DFT results

Crystal; Space group; System; Method; Remark; Result
Co2 Mg1 Sc1 Y1; I-4m2, #119; -; PBEsol; -; "density of states within about 0.2 eV of the Fermi level 0.574 states/eV per atom; shear modulus (Hill average) 33.22 GPa; Young's modulus (Hill average) 88.74 GPa; elastic constant C11 118.5 GPa; elastic constant C12 76.66 GPa; elastic constant C13 64.78 GPa"
NbW2Pd3; P4/mmm; -; WC; -; density of states within about 0.2 eV of the Fermi level 0.683 states/eV per atom
Fe6Co3Ni; Amm2; -; PBEsol; -; volume 10.9 Å³ per atom
CsRbMg2Cl6; Fm-3m; -; LDA; -; mean electron mass 0.36 electron masses
Ir3ZnGa2; P4/mmm; -; N12; -; energy of formation -0.49 eV per atom
Al3 As1 P1 Sb1; Imm2, #44; -; PET-OMat-S (machine-learned potential); -; volume 24.6 Å³ per atom
Ge2 La1 O8 Ta1; I-4m2, #119; -; PET-OMat-S (machine-learned potential); -; "lowest optical phonon at the zone centre (negative if imaginary) 78.53 cm⁻¹; mean lattice thermal conductivity at 300 K 3.704 W/(m K); lattice thermal conductivity across the c axis at 300 K 3.369 W/(m K); lattice thermal conductivity along the c axis at 300 K 4.373 W/(m K); mean lattice thermal conductivity at 300 K with a single isotope of each element 3.712 W/(m K)"
Cl6 H1 Os1; C2/m, #12; at p = 2 GPa; PBEsol; -; largest spin moment on one atom 1.471 μB
Br1 Cs2 I1 Na2 O1; I4mm, #107; -; MACE-MPA-0 (machine-learned potential); -; bulk modulus 15 GPa
SeOF2; P1; at 3 GPa; B3LYP; -; calculated band gap 5.30 eV
Ca2 I6 Sr1; P-62m, #189; -; r2SCAN; -; volume 36.8 Å³ per atom
Cu2MoBr6; R-3; -2.4% biaxial strain in the (0001) plane; rVV10; -; lowest optical phonon at the zone centre (negative if imaginary) 40.14 cm⁻¹
Ag1 Hf4 Pt1; P4/mmm, #123; -; HSE06; -; "density of states within about 0.2 eV of the Fermi level 0.450 states/eV per atom; shear modulus (Hill average) 61.12 GPa; Young's modulus (Hill average) 159.0 GPa; elastic constant C11 227.5 GPa; elastic constant C12 80.78 GPa; elastic constant C13 106.4 GPa"
α-Ga4GeO8; -; -; HSE06; -; calculated band gap 4.25 eV
F1 Ga1 Se1; R3m, #160; at p = 6 GPa; r²SCAN+D3(BJ); -; lowest optical phonon at the zone centre (negative if imaginary) 125.8 cm⁻¹
Ba2 Br2 Mg1 S2; I4/mmm, #139; -; PET-OMat-S (machine-learned potential); -; bulk modulus 35 GPa
half-Heusler LuNiSb; F-43m; at 8 GPa; optB86b-vdW; -; calculated smallest direct gap 1.308 eV
9R Cu; -; -; GFN1-xTB (tight binding); -; energy relative to the fcc structure 3.77 meV/atom
CdI2-type HfSe2; -; under +2.4% shear between [1-100] and [11-20]; LDA; -; "energy relative to the unstrained cell 2.095 meV/atom; shear stress 1.182 GPa"
As1 Na2 S4 Sc1; P2/m, #10; -; HSE06; -; "calculated smallest direct gap 2.430 eV; hole mass (harmonic mean over directions) 0.435 m_e; shear modulus (Hill average) 36.41 GPa; Young's modulus (Hill average) 89.52 GPa; Poisson's ratio (Hill average) 0.229; longitudinal speed of sound in a polycrystal 5.839 km/s"
Co1 Ta5; P2/m, #10; -; r2SCAN; -; "lattice constant a 4.512 Å; lattice constant b 4.494 Å; lattice constant c 5.468 Å; density 15.84 g/cm³; mean distance to the nearest neighbour 2.754 Å; mean distance from Co to its 8 nearest neighbours 2.758 Å"
H3 Na2 Rb1; Immm, #71; -0.75% uniaxial deformation along [001]; r²SCAN0; -; "calculated smallest direct gap 5.158 eV; energy relative to the unstrained cell 0.104 meV/atom; uniaxial stress, positive in tension -0.247 GPa"
Ag3 F3 O3 W1; R3, #146; -; PET-OMat-S+D3(BJ) (machine-learned potential); -; lowest optical phonon at the zone centre (negative if imaginary) 38.36 cm⁻¹
Br1 F1 O1 Sn2; Cmme, #67; -; r2SCAN; without LO-TO splitting; top optical phonon 425 cm⁻¹
Cu4AlGaS6; Cm; -1.2% biaxial strain in the (001) plane; HISS; -; calculated band gap 0.00 eV
As4 Mg5 Sr1; P-3m1, #164; -; TPSS; -; calculated band gap 1.16 eV
Ge5 Sn3; Cm, #8; (001) in-plane biaxial strain of +1%; MACE-MPA-0 (machine-learned potential); -; "energy relative to the unstrained cell 1.435 meV/atom; mean in-plane stress, positive in tension 0.820 GPa"
Pb1 Pd1 Ti1; F-43m, #216; in the TiPdSn lattice; LDA; -; calculated smallest direct gap 1.263 eV
Cd1 Ge2 Mg1 P4; I-4, #82; -; r2SCAN; -; "longitudinal speed of sound in a polycrystal 5.705 km/s; transverse speed of sound in a polycrystal 3.144 km/s; elastic Debye temperature 371.1 K"
YFCl2; P63/mmc; on the lattice of YFBr2; LDA; without LO-TO splitting; top optical phonon 392 cm⁻¹
Nb1 Ta4; I4/mmm, #139; -; r2SCAN; -; "resistivity from phonons at 300 K (in the basal plane) 16.55 μΩ cm; resistivity from phonons at 300 K (along c) 19.88 μΩ cm; electron-phonon coupling constant λ 1.097; electrons' mean free path at 300 K 2.856 nm"
B1 Lu1 Pt1 Rh2; P4/mmm, #123; -; HSE06; doubtful: it includes the strain energy of another functional's geometry; energy of formation -1.07 eV per atom